Relaxed structures from a DFT study of the fcc Cu(111) / 28.6 O atoms per nm² / fcc Cu(111) junction

They can include metastable forms and reference structures, such as a clean host or a free molecule. Learned potentials proposed many of the starting structures, and made any amorphous part.

One of the parted halves (Cu78O15), relaxed in r2SCAN with the first 24 atoms held:
93
Lattice="8.7589 0 0 -4.3794 7.5854 0 0 0 37" pbc="T T F"
Cu 2.92 0 6.5
Cu 7.299 0 6.5
Cu 0.73 1.264 6.5
Cu 5.109 1.264 6.5
Cu -1.46 2.528 6.5
Cu 2.92 2.528 6.5
Cu 0.73 3.793 6.5
Cu 5.109 3.793 6.5
Cu -1.46 5.057 6.5
Cu 2.92 5.057 6.5
Cu -3.65 6.321 6.5
Cu 0.73 6.321 6.5
Cu 1.46 0 8.564
Cu 5.839 0 8.564
Cu -0.73 1.264 8.564
Cu 3.65 1.264 8.564
Cu 1.46 2.528 8.564
Cu 5.839 2.528 8.564
Cu -0.73 3.793 8.564
Cu 3.65 3.793 8.564
Cu -2.92 5.057 8.564
Cu 1.46 5.057 8.564
Cu -0.73 6.321 8.564
Cu 3.65 6.321 8.564
Cu 2.186 1.265 10.599
Cu 6.585 1.261 10.633
Cu -0.002 2.534 10.619
Cu 4.374 2.521 10.623
Cu -2.169 3.775 10.645
Cu 2.198 3.799 10.588
Cu 4.407 5.047 10.619
Cu 0.013 5.077 10.632
Cu -2.174 6.333 10.63
Cu 2.202 6.333 10.633
Cu -4.359 7.564 10.618
Cu 0.013 7.575 10.623
Cu 0.74 1.265 12.65
Cu 2.968 5.05 12.615
Cu -1.39 5.097 12.637
Cu 2.932 0.083 12.681
Cu 5.131 1.247 12.651
Cu 2.845 2.562 12.67
Cu 5.057 3.643 12.673
Cu 0.717 3.796 12.651
Cu -3.627 6.349 12.707
Cu 0.759 6.343 12.723
Cu 3.003 7.576 12.699
Cu -1.42 2.46 12.786
O 5.892 4.811 13.995
Cu 1.68 4.9 14.638
O 0.94 6.689 14.644
Cu 3.806 1.946 14.73
Cu 1.391 2.487 14.704
Cu 0.104 0.185 14.768
Cu 6.526 0.914 14.76
Cu -1.484 4.03 14.942
Cu 4.342 4.963 14.985
Cu -0.841 6.871 14.998
O -2.576 7.178 15.609
O 0.024 3.444 15.835
O 5.197 1.643 16.007
O 2.94 5.205 16.16
Cu 2.126 0.985 16.763
Cu -0.509 1.938 16.751
Cu -2.665 5.874 16.909
Cu 5.522 3.084 17.06
Cu 0.122 4.781 17.123
Cu 3.224 6.727 17.122
Cu 4.917 0.216 17.157
Cu 2.757 3.828 17.341
O 7.841 0.705 18.062
O 2.332 2.214 18.126
O 5.824 4.531 18.133
O 0.478 6.255 18.183
Cu 0.533 0.109 19.066
Cu 4.269 5.245 19.059
Cu 6.478 1.305 19.169
Cu 0.875 2.757 19.176
Cu -0.995 6.752 19.183
Cu 3.767 1.851 19.254
Cu -1.589 3.988 19.262
Cu 2.002 6.05 19.408
O -2.394 7.413 20.131
Cu 2.692 3.851 20.216
O 5.185 1.72 20.441
O -0.357 3.294 20.391
Cu -3.213 6.086 21.039
Cu 0.525 4.721 21.098
Cu 5.387 0.045 21.189
Cu 4.9 3.399 21.168
Cu 3.005 5.56 21.827
O 4.696 4.921 22.119
O 1.27 6.08 22.057

One of the parted halves (Cu50O4), relaxed in r2SCAN with the first 24 atoms held:
54
Lattice="8.7589 0 0 -4.3794 7.5854 0 0 0 37" pbc="T T F"
Cu 2.751 0.009 28.291
Cu 7.131 0.009 28.291
Cu 0.562 1.274 28.291
Cu 4.941 1.274 28.291
Cu 2.751 2.538 28.291
Cu 7.131 2.538 28.291
Cu 0.562 3.802 28.291
Cu 4.941 3.802 28.291
Cu -1.628 5.066 28.291
Cu 2.751 5.066 28.291
Cu 0.562 6.33 28.291
Cu 4.941 6.33 28.291
Cu 4.211 0.009 30.355
Cu 8.59 0.009 30.355
Cu 2.021 1.274 30.355
Cu 6.401 1.274 30.355
Cu -0.168 2.538 30.355
Cu 4.211 2.538 30.355
Cu 2.021 3.802 30.355
Cu 6.401 3.802 30.355
Cu -0.168 5.066 30.355
Cu 4.211 5.066 30.355
Cu -2.358 6.33 30.355
Cu 2.021 6.33 30.355
Cu 0.951 1.816 22.341
Cu -1.218 3.206 22.349
O 7.913 1.4 22.358
O 2.691 2.242 22.821
O -1.616 4.944 22.859
O 2.846 5.244 23.01
Cu 6.456 1.316 24.044
Cu 1.991 3.797 23.965
Cu 8.613 0.067 24.082
Cu 4.226 2.495 24.055
Cu -0.149 5.088 24.147
Cu -2.339 6.333 24.081
Cu 1.986 6.426 24.127
Cu 4.249 5.121 24.204
Cu 4.272 0.024 24.271
Cu 2.093 1.164 24.316
Cu 6.291 3.807 24.275
Cu -0.122 2.587 24.396
Cu 5.707 0.009 26.212
Cu 5.659 2.517 26.184
Cu 3.496 3.789 26.197
Cu 1.297 5.049 26.161
Cu -0.898 6.332 26.234
Cu 3.486 6.345 26.23
Cu -3.096 7.561 26.205
Cu 3.501 1.273 26.289
Cu 7.861 1.256 26.259
Cu 1.33 2.557 26.276
Cu -0.895 3.821 26.293
Cu 5.659 5.073 26.256

One of the parted halves (Cu53O5), relaxed in r2SCAN with the first 24 atoms held:
58
Lattice="8.7589 0 0 -4.3794 7.5854 0 0 0 37" pbc="T T F"
Cu 2.92 0 6.5
Cu 7.299 0 6.5
Cu 0.73 1.264 6.5
Cu 5.109 1.264 6.5
Cu -1.46 2.528 6.5
Cu 2.92 2.528 6.5
Cu 0.73 3.793 6.5
Cu 5.109 3.793 6.5
Cu -1.46 5.057 6.5
Cu 2.92 5.057 6.5
Cu -3.65 6.321 6.5
Cu 0.73 6.321 6.5
Cu 1.46 0 8.564
Cu 5.839 0 8.564
Cu -0.73 1.264 8.564
Cu 3.65 1.264 8.564
Cu 1.46 2.528 8.564
Cu 5.839 2.528 8.564
Cu -0.73 3.793 8.564
Cu 3.65 3.793 8.564
Cu -2.92 5.057 8.564
Cu 1.46 5.057 8.564
Cu -0.73 6.321 8.564
Cu 3.65 6.321 8.564
Cu 0.036 0.019 10.611
Cu 4.41 0.01 10.62
Cu 2.209 1.269 10.601
Cu 6.566 1.27 10.605
Cu 0.009 2.519 10.626
Cu 4.377 2.529 10.634
Cu -2.18 3.805 10.6
Cu 0.004 5.052 10.624
Cu 4.379 5.071 10.637
Cu -2.2 6.297 10.643
Cu 2.188 6.316 10.6
Cu 2.215 3.807 10.661
Cu 7.338 0.06 12.558
Cu -1.412 2.52 12.617
Cu 5.091 3.867 12.627
Cu -1.431 7.514 12.58
Cu 5.106 1.188 12.746
Cu 0.766 1.273 12.694
Cu 2.935 2.556 12.689
Cu 0.711 3.828 12.67
Cu 2.883 5.04 12.742
Cu -1.435 5.052 12.75
Cu -3.586 6.336 12.741
Cu 0.717 6.297 12.679
O 5.68 2.626 13.934
O 3.643 6.404 13.942
O 2.1 1.595 14.21
Cu 2.06 6.896 14.706
Cu 3.554 0.667 14.814
Cu -1.713 3.376 14.837
Cu 0.922 2.781 14.923
Cu -0.006 5.537 15.268
O 0.495 7.274 15.523
O -0.264 3.825 15.784

One of the parted halves (Cu75O14), relaxed in r2SCAN with the first 24 atoms held:
89
Lattice="8.7589 0 0 -4.3794 7.5854 0 0 0 37" pbc="T T F"
Cu 2.751 0.009 28.291
Cu 7.131 0.009 28.291
Cu 0.562 1.274 28.291
Cu 4.941 1.274 28.291
Cu 2.751 2.538 28.291
Cu 7.131 2.538 28.291
Cu 0.562 3.802 28.291
Cu 4.941 3.802 28.291
Cu -1.628 5.066 28.291
Cu 2.751 5.066 28.291
Cu 0.562 6.33 28.291
Cu 4.941 6.33 28.291
Cu 4.211 0.009 30.355
Cu 8.59 0.009 30.355
Cu 2.021 1.274 30.355
Cu 6.401 1.274 30.355
Cu -0.168 2.538 30.355
Cu 4.211 2.538 30.355
Cu 2.021 3.802 30.355
Cu 6.401 3.802 30.355
Cu -0.168 5.066 30.355
Cu 4.211 5.066 30.355
Cu -2.358 6.33 30.355
Cu 2.021 6.33 30.355
Cu -0.683 2.768 16.062
Cu -0.204 5.311 16.163
O 0.885 3.786 16.348
Cu -2.82 6.279 16.338
O 6.486 1.923 16.411
O -1.081 6.937 16.354
O 4.217 5.871 16.802
Cu 3.586 0.862 17.417
Cu 6.377 0.548 17.595
Cu 4.072 4.228 17.554
Cu 1.56 5.012 17.732
Cu 0.913 2.524 17.783
Cu 6.485 3.189 17.759
Cu 4.512 7.237 18.019
Cu -1.318 6.117 18.213
O 3.807 2.516 18.298
O 1.614 6.668 18.683
O 0.748 1.118 19.013
O -1.832 4.461 19.034
Cu 2.613 3.316 19.494
Cu 5.073 2.118 19.636
Cu -0.199 4.264 19.832
Cu 2.223 0.214 19.874
Cu 0.215 7.141 19.936
Cu -0.805 1.471 19.959
Cu 5.607 5.225 20.022
Cu 2.904 6.366 19.957
O 1.418 4.109 20.682
O 6.399 1.803 20.921
O 4.25 5.789 21.101
Cu 3.611 1.134 21.623
Cu -1.213 6.398 21.692
Cu 0.857 2.711 21.763
Cu 6.809 3.343 21.857
Cu -3.892 7.318 21.918
Cu 3.806 4.22 21.959
Cu 1.263 5.506 22.024
Cu 5.954 0.275 22.056
O 3.109 2.664 22.628
O -1.688 4.925 22.799
O 0.579 1.291 22.899
Cu -0.094 7.551 23.978
Cu 2.047 3.861 24.088
Cu -0.095 5.054 24.1
Cu 2.039 6.376 24.134
Cu 2.132 1.211 24.183
Cu 4.286 2.523 24.189
Cu -0.195 2.574 24.232
Cu -2.381 6.341 24.153
Cu 6.406 1.289 24.25
Cu 6.36 3.777 24.279
Cu 4.204 5.106 24.27
Cu 4.15 7.569 24.271
Cu 1.319 0.008 26.227
Cu 3.507 1.241 26.201
Cu 1.323 2.537 26.218
Cu -0.871 3.815 26.24
Cu 3.482 3.786 26.24
Cu 1.302 5.05 26.178
Cu -0.878 6.336 26.184
Cu 1.288 7.583 26.239
Cu 7.868 1.289 26.277
Cu 5.668 2.548 26.252
Cu 5.676 5.084 26.268
Cu 3.472 6.341 26.261

One of the parted halves (Cu48O3), relaxed in r2SCAN with the first 24 atoms held:
51
Lattice="8.7589 0 0 -4.3794 7.5854 0 0 0 37" pbc="T T F"
Cu 2.92 0 6.5
Cu 7.299 0 6.5
Cu 0.73 1.264 6.5
Cu 5.109 1.264 6.5
Cu -1.46 2.528 6.5
Cu 2.92 2.528 6.5
Cu 0.73 3.793 6.5
Cu 5.109 3.793 6.5
Cu -1.46 5.057 6.5
Cu 2.92 5.057 6.5
Cu -3.65 6.321 6.5
Cu 0.73 6.321 6.5
Cu 1.46 0 8.564
Cu 5.839 0 8.564
Cu -0.73 1.264 8.564
Cu 3.65 1.264 8.564
Cu 1.46 2.528 8.564
Cu 5.839 2.528 8.564
Cu -0.73 3.793 8.564
Cu 3.65 3.793 8.564
Cu -2.92 5.057 8.564
Cu 1.46 5.057 8.564
Cu -0.73 6.321 8.564
Cu 3.65 6.321 8.564
Cu 0.002 0.007 10.598
Cu 6.582 1.264 10.595
Cu 0.002 2.521 10.598
Cu 4.381 2.535 10.598
Cu 2.202 3.793 10.595
Cu 0.002 5.063 10.598
Cu 4.382 5.05 10.598
Cu -2.177 6.321 10.595
Cu 0.002 7.579 10.597
Cu 2.194 1.264 10.677
Cu -2.185 3.792 10.677
Cu 2.194 6.321 10.677
Cu 5.118 1.264 12.558
Cu 0.739 3.792 12.558
Cu -3.641 6.321 12.558
Cu 2.899 0.047 12.726
Cu 0.79 1.264 12.728
Cu 2.899 2.481 12.726
Cu -1.48 2.575 12.727
Cu 5.17 3.792 12.728
Cu -1.48 5.01 12.726
Cu 2.899 5.104 12.726
Cu 0.791 6.321 12.728
Cu 2.898 7.537 12.726
O -0.726 1.262 13.802
O 3.653 3.793 13.801
O -0.725 6.321 13.801

One of the parted halves (Cu80O16), relaxed in r2SCAN with the first 24 atoms held:
96
Lattice="8.7589 0 0 -4.3794 7.5854 0 0 0 37" pbc="T T F"
Cu 2.751 0.009 28.291
Cu 7.131 0.009 28.291
Cu 0.562 1.274 28.291
Cu 4.941 1.274 28.291
Cu 2.751 2.538 28.291
Cu 7.131 2.538 28.291
Cu 0.562 3.802 28.291
Cu 4.941 3.802 28.291
Cu -1.628 5.066 28.291
Cu 2.751 5.066 28.291
Cu 0.562 6.33 28.291
Cu 4.941 6.33 28.291
Cu 4.211 0.009 30.355
Cu 8.59 0.009 30.355
Cu 2.021 1.274 30.355
Cu 6.401 1.274 30.355
Cu -0.168 2.538 30.355
Cu 4.211 2.538 30.355
Cu 2.021 3.802 30.355
Cu 6.401 3.802 30.355
Cu -0.168 5.066 30.355
Cu 4.211 5.066 30.355
Cu -2.358 6.33 30.355
Cu 2.021 6.33 30.355
O -2.915 5.722 14.103
Cu 4.219 5.03 14.341
O 2.704 4.083 14.578
O 5.27 1.051 14.866
Cu -2.84 7.238 15.084
Cu -1.849 4.962 15.374
Cu 1.266 4.517 15.544
Cu 3.634 1.048 15.641
Cu 1.963 7.473 15.713
Cu 5.908 2.586 15.768
Cu 3.698 3.477 16.054
O 1.864 1.052 16.26
O -0.323 4.831 16.423
O 3.318 6.58 16.55
Cu -0.81 3.391 17.446
Cu 2.018 2.423 17.518
Cu 5.467 4.222 17.526
Cu -0.027 6.324 17.495
Cu 2.734 5.237 17.638
Cu -2.76 7.343 17.597
Cu 7.772 0.397 17.708
Cu 4.646 1.971 17.785
O 4.631 0.2 18.609
O -0.979 1.991 18.64
O -3.091 5.818 18.594
O 2.188 3.836 18.751
Cu 3.228 0.651 19.718
Cu 0.464 1.617 19.716
Cu 6.374 2.499 19.711
Cu 4.259 6.211 19.717
Cu 3.668 3.398 19.786
Cu -1.756 5.491 19.784
Cu 1.533 7.177 19.776
Cu 0.886 4.45 19.872
O 1.907 1.334 20.815
O 5.029 2.833 20.913
O 2.847 6.474 20.872
O -0.398 5.181 20.96
Cu 7.386 0.463 21.836
Cu -0.867 3.692 21.926
Cu 5.2 4.409 21.874
Cu -3.002 7.523 21.877
Cu 4.812 1.276 22.085
Cu 2.575 4.996 22.112
Cu 2.429 2.584 22.187
Cu 0.32 6.457 22.204
O 7.492 2.087 22.692
O 5.222 6.029 22.773
Cu 4.175 2.567 24.124
Cu 1.988 6.356 24.139
Cu 4.228 0.064 24.196
Cu 2.055 1.243 24.198
Cu 6.362 1.255 24.164
Cu -0.053 2.516 24.185
Cu 2.025 3.823 24.193
Cu 6.411 3.798 24.202
Cu -0.13 5.034 24.187
Cu 4.153 5.028 24.194
Cu -2.216 6.317 24.198
Cu 4.231 7.567 24.193
Cu 1.307 0.003 26.236
Cu 5.692 0.018 26.241
Cu 7.87 1.261 26.214
Cu 1.297 2.537 26.234
Cu 5.666 2.535 26.216
Cu -0.882 3.796 26.231
Cu 3.498 3.802 26.246
Cu 1.306 5.071 26.249
Cu 5.68 5.059 26.228
Cu -0.883 6.333 26.233
Cu 3.476 6.329 26.226
Cu 3.491 1.28 26.253

One of the parted halves (Cu48O2), relaxed in r2SCAN with the first 24 atoms held:
50
Lattice="8.7589 0 0 -4.3794 7.5854 0 0 0 37" pbc="T T F"
Cu 2.92 0 6.5
Cu 7.299 0 6.5
Cu 0.73 1.264 6.5
Cu 5.109 1.264 6.5
Cu -1.46 2.528 6.5
Cu 2.92 2.528 6.5
Cu 0.73 3.793 6.5
Cu 5.109 3.793 6.5
Cu -1.46 5.057 6.5
Cu 2.92 5.057 6.5
Cu -3.65 6.321 6.5
Cu 0.73 6.321 6.5
Cu 1.46 0 8.564
Cu 5.839 0 8.564
Cu -0.73 1.264 8.564
Cu 3.65 1.264 8.564
Cu 1.46 2.528 8.564
Cu 5.839 2.528 8.564
Cu -0.73 3.793 8.564
Cu 3.65 3.793 8.564
Cu -2.92 5.057 8.564
Cu 1.46 5.057 8.564
Cu -0.73 6.321 8.564
Cu 3.65 6.321 8.564
Cu 2.19 1.26 10.614
Cu 6.578 1.26 10.582
Cu 4.383 2.529 10.579
Cu -2.181 3.797 10.582
Cu 2.19 3.798 10.614
Cu 0.013 5.061 10.613
Cu -2.181 6.33 10.615
Cu 2.198 6.313 10.616
Cu -4.366 7.582 10.612
Cu 0.026 2.529 10.655
Cu 4.377 5.073 10.658
Cu -0.003 7.57 10.658
Cu 7.293 0.03 12.596
Cu 5.137 1.293 12.623
Cu 2.968 2.529 12.592
Cu 7.279 2.529 12.621
Cu 5.137 3.764 12.623
Cu -1.466 5.028 12.595
Cu 2.997 0.013 12.736
Cu 0.693 1.317 12.731
Cu 0.693 3.741 12.731
Cu 2.998 5.045 12.737
Cu 5.096 6.257 12.733
Cu 0.716 6.386 12.735
O 1.469 0.003 13.8
O 1.469 5.054 13.801

One of the parted halves (Cu80O17), relaxed in r2SCAN with the first 24 atoms held:
97
Lattice="8.7589 0 0 -4.3794 7.5854 0 0 0 37" pbc="T T F"
Cu 2.751 0.009 28.291
Cu 7.131 0.009 28.291
Cu 0.562 1.274 28.291
Cu 4.941 1.274 28.291
Cu 2.751 2.538 28.291
Cu 7.131 2.538 28.291
Cu 0.562 3.802 28.291
Cu 4.941 3.802 28.291
Cu -1.628 5.066 28.291
Cu 2.751 5.066 28.291
Cu 0.562 6.33 28.291
Cu 4.941 6.33 28.291
Cu 4.211 0.009 30.355
Cu 8.59 0.009 30.355
Cu 2.021 1.274 30.355
Cu 6.401 1.274 30.355
Cu -0.168 2.538 30.355
Cu 4.211 2.538 30.355
Cu 2.021 3.802 30.355
Cu 6.401 3.802 30.355
Cu -0.168 5.066 30.355
Cu 4.211 5.066 30.355
Cu -2.358 6.33 30.355
Cu 2.021 6.33 30.355
O 4.995 0.391 14.214
O -3.025 6.94 14.272
O 1.726 3.033 14.421
Cu 1.479 1.204 14.451
Cu 5.396 2.029 14.945
Cu -1.9 5.942 15.321
Cu 3.602 0.547 15.436
Cu 3.263 3.329 15.362
Cu 0.649 4.028 15.442
Cu 4.384 6.721 15.43
Cu 1.74 7.243 15.395
O 4.987 3.395 16.135
O -0.61 5.038 16.339
O 2.124 1.027 16.521
O 2.979 6.667 16.603
Cu 4.838 1.963 17.428
Cu 5.285 4.639 17.421
Cu -0.109 6.473 17.441
Cu -0.861 3.67 17.543
Cu 7.585 0.589 17.644
Cu 2.152 2.465 17.63
Cu 2.527 5.244 17.643
Cu -2.799 7.311 17.657
O 4.652 0.397 18.503
O -0.999 2.16 18.592
O -3.304 5.907 18.744
O 2.202 3.879 18.821
Cu 3.221 0.794 19.62
Cu 0.415 1.711 19.691
Cu 6.391 2.587 19.749
Cu 0.844 4.568 19.824
Cu -1.843 5.61 19.795
Cu 1.462 7.385 19.784
Cu 3.624 3.513 19.941
Cu 4.053 6.317 19.85
O 1.879 1.39 20.759
O -0.414 5.354 20.891
O 5.053 2.937 20.954
O 2.667 6.664 20.996
Cu 7.341 0.71 21.846
Cu 1.328 0.038 21.859
Cu -0.874 3.887 21.905
Cu 5.182 4.546 21.881
Cu 4.774 1.339 22.076
Cu 2.564 5.026 22.096
Cu 2.402 2.6 22.18
Cu 0.354 6.499 22.234
O -1.347 2.333 22.743
O 5.144 6.167 22.801
Cu 4.164 2.57 24.14
Cu 4.222 0.081 24.207
Cu 2.057 1.248 24.193
Cu 6.355 1.244 24.168
Cu -0.031 2.52 24.179
Cu 2.029 3.838 24.192
Cu 6.409 3.791 24.17
Cu 4.157 5.025 24.2
Cu -0.125 5.051 24.19
Cu -2.213 6.314 24.183
Cu 1.988 6.355 24.17
Cu 4.216 7.579 24.173
Cu 1.306 0.003 26.23
Cu 7.872 1.262 26.206
Cu 1.298 2.538 26.232
Cu 5.667 2.539 26.216
Cu -0.884 3.797 26.226
Cu 5.687 5.055 26.215
Cu -0.886 6.334 26.231
Cu 3.481 6.333 26.23
Cu 5.691 0.02 26.25
Cu 3.488 1.282 26.259
Cu 3.498 3.807 26.251
Cu 1.304 5.069 26.256

One of the parted halves (Cu54O5), relaxed in r2SCAN with the first 24 atoms held:
59
Lattice="8.7589 0 0 -4.3794 7.5854 0 0 0 37" pbc="T T F"
Cu 2.92 0 6.5
Cu 7.299 0 6.5
Cu 0.73 1.264 6.5
Cu 5.109 1.264 6.5
Cu -1.46 2.528 6.5
Cu 2.92 2.528 6.5
Cu 0.73 3.793 6.5
Cu 5.109 3.793 6.5
Cu -1.46 5.057 6.5
Cu 2.92 5.057 6.5
Cu -3.65 6.321 6.5
Cu 0.73 6.321 6.5
Cu 1.46 0 8.564
Cu 5.839 0 8.564
Cu -0.73 1.264 8.564
Cu 3.65 1.264 8.564
Cu 1.46 2.528 8.564
Cu 5.839 2.528 8.564
Cu -0.73 3.793 8.564
Cu 3.65 3.793 8.564
Cu -2.92 5.057 8.564
Cu 1.46 5.057 8.564
Cu -0.73 6.321 8.564
Cu 3.65 6.321 8.564
Cu 0.011 0.002 10.639
Cu 4.398 0.012 10.597
Cu 2.201 1.268 10.639
Cu 6.58 1.26 10.639
Cu 0.019 2.516 10.596
Cu 4.391 2.526 10.639
Cu -2.177 3.795 10.613
Cu 2.205 3.793 10.64
Cu 0.01 5.057 10.614
Cu 4.377 5.057 10.598
Cu -2.177 6.318 10.614
Cu 2.205 6.321 10.641
Cu 2.933 0.001 12.627
Cu -1.447 2.527 12.625
Cu 0.752 3.797 12.626
Cu 5.128 3.789 12.627
Cu -1.445 5.056 12.649
Cu -3.63 6.326 12.627
Cu 0.751 6.318 12.628
Cu 7.317 0 12.72
Cu 0.774 1.221 12.705
Cu 5.153 1.308 12.705
Cu 2.938 2.528 12.72
Cu 2.888 5.057 12.71
O -0.351 3.184 14.25
O 5.144 5.057 14.255
O -0.346 6.941 14.252
Cu 3.494 1.017 14.843
Cu 7.874 1.52 14.843
Cu 1.355 2.812 14.846
Cu 3.972 3.763 14.848
Cu 3.975 6.356 14.847
Cu 1.36 7.312 14.846
O 7.325 0.009 15.672
O 2.939 2.527 15.672

One of the parted halves (Cu74O14), relaxed in r2SCAN with the first 24 atoms held:
88
Lattice="8.7589 0 0 -4.3794 7.5854 0 0 0 37" pbc="T T F"
Cu 2.751 0.009 28.291
Cu 7.131 0.009 28.291
Cu 0.562 1.274 28.291
Cu 4.941 1.274 28.291
Cu 2.751 2.538 28.291
Cu 7.131 2.538 28.291
Cu 0.562 3.802 28.291
Cu 4.941 3.802 28.291
Cu -1.628 5.066 28.291
Cu 2.751 5.066 28.291
Cu 0.562 6.33 28.291
Cu 4.941 6.33 28.291
Cu 4.211 0.009 30.355
Cu 8.59 0.009 30.355
Cu 2.021 1.274 30.355
Cu 6.401 1.274 30.355
Cu -0.168 2.538 30.355
Cu 4.211 2.538 30.355
Cu 2.021 3.802 30.355
Cu 6.401 3.802 30.355
Cu -0.168 5.066 30.355
Cu 4.211 5.066 30.355
Cu -2.358 6.33 30.355
Cu 2.021 6.33 30.355
Cu -3.009 5.716 16.245
Cu -0.775 1.932 16.318
O 4.029 5.098 16.44
O 6.279 1.314 16.537
O 0.922 2.571 16.565
O -1.324 6.369 16.554
Cu 3.872 3.586 17.429
Cu 3.292 0.325 17.483
Cu 1.03 4.105 17.536
Cu 1.671 7.371 17.499
Cu 6.29 2.624 17.822
Cu 4.09 6.312 17.812
Cu 0.899 1.27 17.852
Cu -1.413 5.149 17.918
O 3.63 1.964 18.337
O 1.257 5.766 18.388
O -1.972 3.857 19.137
O -3.967 7.514 19.051
Cu 4.899 1.488 19.611
Cu 2.567 5.363 19.637
Cu 2.384 2.328 19.658
Cu 0.048 6.314 19.72
Cu -0.447 3.186 19.917
Cu 7.747 0.524 20.02
Cu 5.316 4.414 20.086
Cu -2.565 7.128 20.161
O 6.233 1.108 20.829
O 1.01 2.558 20.856
O 3.819 5.026 20.943
O -1.052 6.843 21.145
Cu 1.108 4.122 21.819
Cu -1.47 5.184 21.945
Cu 1.492 7.252 21.92
Cu 0.76 1.074 22.088
Cu 3.504 1.057 22.058
Cu 3.531 3.539 22.125
Cu 4.627 6.306 22.139
Cu 5.677 2.418 22.163
O -1.4 3.412 22.54
O 1.073 5.674 22.776
Cu -0.166 2.546 24.021
Cu -2.387 6.382 24.076
Cu 4.213 0.037 24.223
Cu 8.63 0.035 24.152
Cu 6.401 1.211 24.218
Cu 2.043 1.287 24.15
Cu 4.221 2.486 24.168
Cu 2.064 3.757 24.193
Cu 6.384 3.838 24.18
Cu 4.239 5.021 24.21
Cu -0.175 5.11 24.241
Cu 2.164 6.329 24.255
Cu 1.314 0.013 26.24
Cu 7.879 1.283 26.207
Cu 1.273 2.535 26.197
Cu 5.677 2.542 26.233
Cu -0.883 3.798 26.21
Cu 3.487 3.796 26.244
Cu 1.305 5.057 26.249
Cu 5.694 5.066 26.225
Cu -0.909 6.338 26.228
Cu 5.687 0.005 26.259
Cu 3.48 1.276 26.254
Cu 3.514 6.342 26.252

One of the parted halves (Cu54O6), relaxed in r2SCAN with the first 24 atoms held:
60
Lattice="8.7589 0 0 -4.3794 7.5854 0 0 0 37" pbc="T T F"
Cu 2.92 0 6.5
Cu 7.299 0 6.5
Cu 0.73 1.264 6.5
Cu 5.109 1.264 6.5
Cu -1.46 2.528 6.5
Cu 2.92 2.528 6.5
Cu 0.73 3.793 6.5
Cu 5.109 3.793 6.5
Cu -1.46 5.057 6.5
Cu 2.92 5.057 6.5
Cu -3.65 6.321 6.5
Cu 0.73 6.321 6.5
Cu 1.46 0 8.564
Cu 5.839 0 8.564
Cu -0.73 1.264 8.564
Cu 3.65 1.264 8.564
Cu 1.46 2.528 8.564
Cu 5.839 2.528 8.564
Cu -0.73 3.793 8.564
Cu 3.65 3.793 8.564
Cu -2.92 5.057 8.564
Cu 1.46 5.057 8.564
Cu -0.73 6.321 8.564
Cu 3.65 6.321 8.564
Cu 0.027 0.007 10.646
Cu 2.195 1.281 10.616
Cu 6.572 1.264 10.589
Cu 0.023 2.507 10.639
Cu 4.387 2.527 10.62
Cu -2.186 3.801 10.625
Cu 2.201 3.808 10.643
Cu 0 5.055 10.616
Cu -2.176 6.284 10.633
Cu 2.215 6.304 10.6
Cu 0.004 7.584 10.592
Cu 4.389 5.083 10.659
Cu 7.345 0.006 12.606
Cu 7.267 2.505 12.604
Cu 0.728 6.293 12.597
Cu -1.412 7.553 12.564
Cu 5.057 1.328 12.682
Cu 2.936 2.565 12.679
Cu 0.753 3.766 12.655
Cu 5.138 3.789 12.665
Cu 3.001 5.064 12.74
Cu 0.71 1.329 12.799
Cu -1.437 5.011 12.764
Cu -3.602 6.306 12.756
O 1.447 7.57 13.842
O 1.621 0.048 14.006
O -0.376 4.65 14.425
Cu 2.938 1.089 14.743
Cu 1.383 5.019 14.709
Cu -0.528 2.879 14.808
O 3.202 5.301 14.821
Cu 3.87 3.611 14.932
Cu 3.655 7.094 14.953
Cu 6.034 1.528 15.248
O 7.862 1.261 15.469
O 4.283 1.98 15.557
